[DFT (r2SCAN)] monoclinic Hf2Ni6Pt (space group C2/m): colour CIELAB (L*) = 80, colour CIELAB (a*) = 2, colour CIELAB (b*) = 0.00, colour CIELAB (C*) = 2
[DFT (r2SCAN)] tetragonal CaGa3Mg (space group I-4m2): colour CIELAB (L*) = 81, colour CIELAB (a*) = -1, colour CIELAB (b*) = 0.00, colour CIELAB (C*) = 1
[DFT (r2SCAN)] cubic BIr3Y (space group Pm-3m): colour CIELAB (L*) = 74, colour CIELAB (a*) = -3, colour CIELAB (b*) = -6, colour CIELAB (C*) = 7
[DFT (r2SCAN)] Zr2SbAs (space group R3m): colour CIELAB (L*) = 76, colour CIELAB (a*) = 0.00, colour CIELAB (b*) = 2, colour CIELAB (C*) = 2
[r²SCAN+U] tetragonal CrO6V2 (space group P42/mnm): colour CIELAB (L*) = 54, colour CIELAB (a*) = 5, colour CIELAB (b*) = 2, colour CIELAB (C*) = 5
[DFT (r2SCAN)] cubic Al7Cu16Tm6 (space group Fm-3m): colour CIELAB (L*) = 81, colour CIELAB (a*) = 3, colour CIELAB (b*) = 6, colour CIELAB (C*) = 7
[DFT (r2SCAN)] orthorhombic Ga2InIr (space group Cmcm): colour CIELAB (L*) = 76, colour CIELAB (a*) = 6, colour CIELAB (b*) = 1, colour CIELAB (C*) = 6
[DFT (r2SCAN)] monoclinic NP2Zr6 (space group C2/m): colour CIELAB (L*) = 77, colour CIELAB (a*) = 0.00, colour CIELAB (b*) = 1, colour CIELAB (C*) = 2
[DFT (r2SCAN)] monoclinic Au2Ge2Sr3 (space group C2/m): colour CIELAB (L*) = 73, colour CIELAB (a*) = -4, colour CIELAB (b*) = -3, colour CIELAB (C*) = 5
[DFT (r2SCAN)] orthorhombic IrSi3V12 (space group Pmmm): colour CIELAB (L*) = 83, colour CIELAB (a*) = 0.00, colour CIELAB (b*) = 2, colour CIELAB (C*) = 2
[DFT (r2SCAN)] monoclinic BaPtSn (space group C2/m): colour CIELAB (L*) = 72, colour CIELAB (a*) = 1, colour CIELAB (b*) = 8, colour CIELAB (C*) = 8
[DFT (r2SCAN)] tetragonal CaIrRhSi2 (space group I-4m2): colour CIELAB (L*) = 75, colour CIELAB (a*) = -2, colour CIELAB (b*) = 10, colour CIELAB (C*) = 11
[DFT (r2SCAN)] Ta4SiP (space group P4/mcc): colour CIELAB (L*) = 77, colour CIELAB (a*) = -1, colour CIELAB (b*) = 0.00, colour CIELAB (C*) = 1
[DFT (r2SCAN)] monoclinic In9Mg3Sr (space group C2/m): colour CIELAB (L*) = 92, colour CIELAB (a*) = -1, colour CIELAB (b*) = -2, colour CIELAB (C*) = 2
[DFT (r2SCAN)] cubic CuPtTiZn (space group F-43m): colour CIELAB (L*) = 77, colour CIELAB (a*) = -5, colour CIELAB (b*) = 10, colour CIELAB (C*) = 12
[DFT (r2SCAN)] La2Au2Ge3 (space group Cmcm): colour CIELAB (L*) = 77, colour CIELAB (a*) = 1, colour CIELAB (b*) = 1, colour CIELAB (C*) = 1
[r²SCAN+rVV10] cubic Bi12CaRh4 (space group Im-3): colour CIELAB (L*) = 83, colour CIELAB (a*) = -2, colour CIELAB (b*) = 1, colour CIELAB (C*) = 2
[r²SCAN+U] cubic Cu3LaO12Ti4 (space group Im-3): colour CIELAB (L*) = 53, colour CIELAB (a*) = -1, colour CIELAB (b*) = -6, colour CIELAB (C*) = 6
[DFT (r2SCAN)] monoclinic InZnZr3 (space group P21/m): colour CIELAB (L*) = 77, colour CIELAB (a*) = 0.00, colour CIELAB (b*) = 1, colour CIELAB (C*) = 2
[DFT (r2SCAN)] tetragonal PtRhScY (space group P4mm): colour CIELAB (L*) = 76, colour CIELAB (a*) = 0.00, colour CIELAB (b*) = 21, colour CIELAB (C*) = 21
[DFT (r2SCAN)] monoclinic Al2Ba (space group C2/m): colour CIELAB (L*) = 75, colour CIELAB (a*) = -2, colour CIELAB (b*) = -4, colour CIELAB (C*) = 5
[DFT (r2SCAN)] monoclinic In2La2Pd (space group C2/m): colour CIELAB (L*) = 77, colour CIELAB (a*) = 0.00, colour CIELAB (b*) = 6, colour CIELAB (C*) = 6
[DFT (r2SCAN)] MgSc2S3 (space group Pnma): colour CIELAB (L*) = 62, colour CIELAB (a*) = 17, colour CIELAB (b*) = 61, colour CIELAB (C*) = 63
[DFT (r2SCAN)] HoPd2Si2 (space group I4/mmm): colour CIELAB (L*) = 78, colour CIELAB (a*) = 3, colour CIELAB (b*) = 11, colour CIELAB (C*) = 12
[DFT (r2SCAN)] TaRh2Pd (space group P4/mmm): colour CIELAB (L*) = 82, colour CIELAB (a*) = 2, colour CIELAB (b*) = -2, colour CIELAB (C*) = 2
[DFT (r2SCAN)] cubic AgAlScY (space group F-43m): colour CIELAB (L*) = 73, colour CIELAB (a*) = 5, colour CIELAB (b*) = 5, colour CIELAB (C*) = 7
[DFT (r2SCAN)] Mg6RhIr2 (space group P-3m1): colour CIELAB (L*) = 81, colour CIELAB (a*) = -4, colour CIELAB (b*) = 12, colour CIELAB (C*) = 13
[DFT (r2SCAN)] monoclinic AlCoLa3 (space group C2/m): colour CIELAB (L*) = 80, colour CIELAB (a*) = 0.00, colour CIELAB (b*) = 0.00, colour CIELAB (C*) = 1
[DFT (r2SCAN)] hexagonal Al3La2Pt (space group P63/mmc): colour CIELAB (L*) = 81, colour CIELAB (a*) = -1, colour CIELAB (b*) = 0.00, colour CIELAB (C*) = 1
[DFT (r2SCAN)] orthorhombic Ga6Ru5 (space group Immm): colour CIELAB (L*) = 77, colour CIELAB (a*) = 4, colour CIELAB (b*) = 11, colour CIELAB (C*) = 12
[DFT (r2SCAN)] Ir8In (space group I4/mmm): colour CIELAB (L*) = 86, colour CIELAB (a*) = 0.00, colour CIELAB (b*) = 4, colour CIELAB (C*) = 4
[DFT (r2SCAN)] tetragonal AsCo2PPd2 (space group P4mm): colour CIELAB (L*) = 75, colour CIELAB (a*) = -1, colour CIELAB (b*) = 6, colour CIELAB (C*) = 6